| Compound | Space group | System | Method | Remark | Result |
|---|---|---|---|---|---|
| Pt5S3Se6Te | P3m1, No. 156 | neutral Se antisite on the S site (Se(S)) (site 3 of 3), 45-atom supercell, referenced to the pure elements | HSE06+D3(BJ) | doubtful: it includes the strain energy of another functional's geometry | formation energy -0.1 eV |
| YNi4GaAl2 | R-3m | (11-20) surface, 10.0 Å film | DFT-HSE06 | - | theoretical band gap 0.0 eV |
| Hf3ScN2 | P-3m1, No. 164 | neutral N self-interstitial (N(i)), 36-atom supercell, referenced to the pure elements | DFT-HSE06 | doubtful: it includes the strain energy of another functional's geometry | formation energy -3.7 eV |
| Hf8CN7 | P2/m | neutral Hf vacancy (site 4 of 4), 32-atom cell | DFT-HSE06 | - | density of states within about 0.4 eV of the Fermi level 0.196 states/eV per atom |